Q: What does MACE-MPA-0+D3(BJ) (machine-learned potential) give for Ga4In2Te3Se3 (Cm)?
A: The average volume per atom is 28.6 A^3/atom.